{"formula": "Mn6MgInC2", "sg": "No. 225", "xc": "DFT-LDA", "remark": "doubtful: it includes the strain energy of another functional's geometry", "excess enthalpy over a mechanical mixture of Pm-3m Mn3InC and Pm-3m Mn3MgC [meV/atom]": -6.644}